{"formula": "Ga3PAs2", "sg": "Cmc2_1, orthorhombic", "xc": "MACE-MPA-0+D3(BJ) (machine-learned potential)", "V/N [Å³/atom]": 22}
{"formula": "Ru2ZrSi2", "sg": "I4/mmm, tetragonal", "xc": "LAK", "electronic density of states near the Fermi level (within about 0.4 eV) [states/eV per atom]": 0.381}
{"formula": "Y6AsN2S2", "sg": "C2/m", "case": "Sc substituting for Y (site 1 of 2), 1 in 24", "xc": "PET-OMAD-S (machine-learned potential)", "substitution energy E_sub [eV]": 0.2}
{"formula": "Al4Y5La (110) surface", "sg": "P4/mmm, tetragonal", "case": "10.0 Å film", "xc": "HSE12", "remark": "doubtful", "electronic density of states near the Fermi level (within about 0.2 eV) [states/eV per atom]": 0.495}
{"formula": "Sn4Au3Ba2Ge", "sg": "P-4m2, tetragonal", "case": "neutral Ba-site vacancy, 30-atom cell", "xc": "r2SCAN", "electronic density of states near the Fermi level (within about 0.4 eV) [states/eV per atom]": 0.399}
{"formula": "Zn3Mg5O8", "sg": "R-3m, rhombohedral", "case": "Cu dopant on a Mg site (site 2 of 3), 6.67% Cu", "xc": "HSE06", "remark": "doubtful: the cell's symmetry or starting geometry may have kept it from a lower structure", "⟨d⟩ from the doped site to its 6 NNs [Å]": 2.129}
{"formula": "CsHF", "sg": "C2/m, monoclinic", "case": "K dopant on a Cs site, 1 in 8", "xc": "PET-OMat-S (machine-learned potential)", "substitution energy E_sub [eV]": 0.0}
{"formula": "Sn4PtS10", "sg": "P-3m1", "case": "Sb substituting for S (site 3 of 5), 1 in 30", "xc": "r2SCAN+D3(BJ)", "substitution energy E_sub [eV]": 2.5}
{"formula": "Sn2S3", "case": "neutral S-site vacancy (4-fold site) in a sheet, 30-atom cell, S-rich", "xc": "HSE06", "formation enthalpy [eV]": 1.8}
{"formula": "CrUO4", "sg": "P2_1/c, monoclinic", "xc": "PBEsol+SOC", "maximum local spin moment [μB]": 2.691, "maximum magnitude of the site-projected orbital moment [μB]": 0.902}
{"formula": "AlB2N3", "sg": "P6_3/mcm, hexagonal", "case": "ultrathin sheet, 5 layers", "xc": "N12", "ionisation energy [eV]": 5.1}
{"formula": "Al4Ni2Co3Ru3 (100) surface", "sg": "P2/m, monoclinic", "case": "12.1 Å film", "xc": "HISS", "theoretical energy band gap [eV]": 0.0}
{"formula": "SnTiZr (100) surface", "sg": "I4/mmm, tetragonal", "case": "7.9 Å film", "xc": "r2SCAN", "mean nearest-neighbour distance [Å]": 2.865, "height difference between the highest and lowest nuclei in the film [Å]": 6.544, "closest atom–atom distance [Å]": 2.702}
{"formula": "Bi3LiO4At2 (110) surface", "sg": "Amm2, orthorhombic", "case": "7.9 Å film", "xc": "HISS", "theoretical energy band gap [eV]": 2.0}
{"formula": "Sc2Y2BBr5", "sg": "C2/m, monoclinic", "case": "Cl dopant on a Br site (next to 3 Sc and 1 Y), 1 in 15", "xc": "HSE06", "substitution energy E_sub [eV]": -0.4}
{"formula": "PdSeO3", "sg": "C2/m, monoclinic", "case": "ultrathin sheet, 2 layers", "xc": "r2SCAN+rVV10", "CBM depth below vacuum [eV]": 4.4}